Calculated properties

According to DFT-PBEsol, MoWPt3Au3 in I4mm (remark: doubtful: it includes the strain energy of another functional's geometry) has a mixing energy relative to Mo₂Pt₃Au₃ and W₂Pt₃Au₃ in the P4mm structure of -1.470 meV per atom.